TiN(100) clean surface, reaction SiH4 → SiH3* + H* (dissociative adsorption), 1.16 nm² surface cell by rev-vdW-DF2//r2SCAN+rVV10 (remark: r2SCAN+rVV10 missed its lab check on barriers; its electronic state is in doubt) → activation barrier (from the adsorbed state) 0.74 eV, transition-state energy (relative to the separated reactants) 0.38 eV, reverse barrier 0.39 eV, overall barrier (largest rise from any state to a later one) 0.74 eV
Mo(110) (clean surface), reaction Mo(MeCp)(CO)2(NO) → O* + C8H7MoNO2* (Mo(MeCp)(CO)2(NO) = dicarbonyl(methylcyclopentadienyl)(nitrosyl)molybdenum), at a gas pressure of 10 Pa, in a 1.12 nm² simulation cell by transition-state theory on optB88-vdW//r2SCAN+rVV10 (remark: r2SCAN+rVV10 missed its lab check on sticking probabilities; the adsorbed molecule has a nearly broken bond) → log10 of the net rate per site in s⁻¹, ignoring competing reactions (150 °C) 4.2, log10 of the net rate per site in s⁻¹, ignoring competing reactions (250 °C) 4.2, log10 of the net rate per site in s⁻¹, ignoring competing reactions (350 °C) 4.1, log10 of the net rate per site in s⁻¹, ignoring competing reactions (450 °C) 4.1